DFT results

hybrid DFT (HSE06) run on a regular Zn-O bond near the interface of amorphous SiO2 on amorphous InGaZnO4 (model 2), 0.1 Å into the amorphous SiO2 from interface 1, total charge 0, reaction: Zn-O + HF → Zn-F + H-O (remark: one path at one site in one model; an end point may not be fully relaxed; may include a change elsewhere in the stack; not checked against measurements) finished: energy of the reaction-path starting point relative to the neutral site and HF at infinite separation = 0.21 eV, saddle-point energy relative to the neutral site and HF at infinite separation = 0.77 eV, final-state energy relative to the isolated neutral site and gas-phase HF = -0.22 eV
r²SCAN ΔSCF run on monoclinic InGaZnO4 (space group No. 10), Sn_{In}-O_{i} complex, Ga and Zn ordered in rows, charge +1, on the In site with 6 O at 2.15 to 2.21 Å and the O site with 1 Ga at 1.94 Å and 3 In at 2.21 to 2.23 Å, atom: O with 1 O at 1.45 Å, 1 Sn at 2.06 Å and 1 In at 2.14 Å, bonded to the defect's own O (remark: such values missed their lab check) finished: O 1s core-level shift relative to the same site in the perfect crystal = 2.42 eV, O 1s core-level binding energy shift relative to the average over O sites in the perfect crystal = 2.31 eV, initial-state term of ΔEB(O 1s) (defective minus perfect crystal, same site) = 2.06 eV, final-state contribution to the O 1s core-level shift relative to the same site in the perfect crystal = 0.36 eV
r²SCAN with semicore states run on amorphous In-Zn mixed oxide with a molar In-to-Zn ratio of 5:1, O atom (bonded to 3 In at 2.07 to 2.14 Å), pristine, quenched model 2 (remark: such values missed their lab check; a learned potential made the glass) finished: oxygen-17 quadrupolar coupling C_Q = 4.19 MHz
scalar-relativistic r²SCAN run on an isolated pair of neutral I and Tl atoms, lowest electronic state found, positive if the Tl end is positive finished: permanent dipole moment (PDM) at R = 0.4 Å = -2.12 D, permanent dipole moment (PDM) at R = 0.45 Å = -2.40 D, permanent dipole moment (PDM) at R = 0.5 Å = 0.19 D, permanent dipole moment (PDM) at R = 0.6 Å = -0.88 D, permanent dipole moment (PDM) at R = 0.7 Å = -0.75 D, permanent dipole moment (PDM) at R = 0.8 Å = 1.43 D
r²SCAN+rVV10 run on barium-doped Hf0.5Zr0.5O2, antipolar orthorhombic phase (Pbca), 6.25% of cation sites doped, 3.12% of oxygen sites vacant as compensation, fully relaxed, single Hf15Zr15Ba2O62 SQS (remark: not checked against measurements) finished: total energy difference with respect to the polar Pca2_1 polymorph = -25.7 meV per formula unit
rev-vdW-DF2 run on Co(acac)2 adsorbed on Al/Co-terminated CoAl(110), acac: acetylacetonate finished: ΔZPE of adsorption = -0.03 eV, net QTAIM charge on the adsorbate = -1.86 e, ΔΦ_ads at an area of 1.6 nm² per adsorbate = -0.99 eV, highest-frequency harmonic mode of the adsorbate = 3034 1/cm
hybrid DFT (HSE06) run on β-SiC, As_{C} defect, atoms exchanged with reservoirs of the pure elements (remark: not checked against measurements) finished: midgap formation energy = 2.55 eV, favoured charge state with the Fermi energy at the middle of the band gap = 1 e, E_f(q = +1, EF = E_VBM) = 1.44 eV
DFT (PBEsol) run on TiO2 crystallized in the anatase phase, (100) film at -3% biaxial strain, space group Imma, the ideal anatase cell's axes (remark: the same calculation in PBEsol on the r2SCAN+rVV10 structure missed its lab check; its symmetry isn't settled) finished: high-frequency dielectric constant along a = 6.54, optical dielectric constant along the b axis = 7.12, optical permittivity ε∞ along c = 6.13